a (110)-oriented cubic sodium bismuthide surface (10.7 Å film) was studied in DFT (PBEsol), where its mean nearest-neighbor separation equals 3.187 Å, its geometric slab thickness excluding atomic radii equals 8.755 Å and its minimum interatomic distance equals 3.152 Å.

A (100)-oriented film of Al4ZnPt (about 9 Å thick, with In for the outermost Al) was studied in DFT (LDA), where its mean nearest-neighbor separation equals 2.555 Å, its z_max − z_min of the atomic positions equals 8.569 Å and its distance from a substituted site to the nearest host atom in the film equals 2.724 Å.

Within DFT (PBE), a (11-20)-oriented ε-Hf3N2 surface (8.0 Å film) is found to have a mean nearest-neighbor separation of 2.152 Å, a geometric slab thickness excluding atomic radii of 6.397 Å and a minimum interatomic distance of 2.053 Å.

Within DFT (PBEsol), a (11-20)-oriented rhombohedral VInC2 surface (R3m, no. 160) (5.1 Å film) is found to have a mean nearest-neighbor separation of 1.907 Å, a geometric slab thickness excluding atomic radii of 3.632 Å and a minimum interatomic distance of 1.771 Å.

a (11-20)-oriented δ-tungsten mononitride surface (5.7 Å film) was studied in DFT (PBE), where its mean nearest-neighbor separation equals 2.109 Å, its geometric slab thickness excluding atomic radii equals 4.143 Å and its minimum interatomic distance equals 2.090 Å.

a (110)-oriented CsCl-type iron monoaluminide surface (4.0 Å film) was studied in DFT (PBEsol), where its mean nearest-neighbor separation equals 2.526 Å, its geometric slab thickness excluding atomic radii equals 2.785 Å and its minimum interatomic distance equals 2.505 Å.

Within DFT (PBE), a (11-20)-oriented WZ aluminum arsenide surface (10.1 Å film) is found to have a mean nearest-neighbor separation of 2.456 Å, a geometric slab thickness excluding atomic radii of 8.493 Å and a minimum interatomic distance of 2.421 Å.

A (110)-oriented film of cadmium(II) oxide (CdO) (about 14 Å thick, with Cu for the outermost Cd) was studied in DFT (LDA), where its mean nearest-neighbor separation equals 2.051 Å, its z_max − z_min of the atomic positions equals 11.65 Å and its distance from a substituted site to the nearest host atom in the film equals 1.848 Å.

Within DFT (PBEsol), a (100)-oriented monoclinic V2Ti2CN surface (C2/m, no. 12) (3.4 Å film) is found to have a mean nearest-neighbor separation of 1.954 Å, a geometric slab thickness excluding atomic radii of 2.772 Å and a minimum interatomic distance of 1.890 Å.

The (101) surface of Rh2Cu (I4/mcm) (5.5 Å film) was studied in DFT (PBE), where its mean nearest-neighbor separation equals 2.472 Å, its geometric slab thickness excluding atomic radii equals 4.565 Å and its minimum interatomic distance equals 2.404 Å.

a (11-20)-oriented hexagonal NbHfC2 surface (P-6m2, no. 187) (9.6 Å film) was studied in DFT (PBE), where its mean nearest-neighbor separation equals 2.188 Å, its geometric slab thickness excluding atomic radii equals 8.060 Å and its minimum interatomic distance equals 2.078 Å.

a (11-20)-oriented trigonal GaIn2P2As surface (P3m1, no. 156) (6.2 Å film) was studied in DFT (PBEsol), where its mean nearest-neighbor separation equals 2.461 Å, its geometric slab thickness excluding atomic radii equals 4.856 Å and its minimum interatomic distance equals 2.350 Å.